Computed values

With r2SCAN, we obtain for TaVNbCN2 in Amm2 (2 + 2 superlattice) a mean distance from V to its 6 nearest neighbours of 2.079 Å.